Calculated properties

the Si<sub>1−x</sub>Ge<sub>x</sub> (x = 0.53125)/Si<sub>1−x</sub>Ge<sub>x</sub> (x = 0.84375) heterojunction, strained to Si<sub>0.5</sub>Ge<sub>0.5</sub> (001) was studied in HSE06 + spin-orbit coupling, where its electron barrier from the first layer into the second equals 0.155 eV, its hole barrier from the first layer into the second equals -0.326 eV, its calculated first layer's gap equals 0.965 eV and its calculated second layer's gap equals 0.794 eV.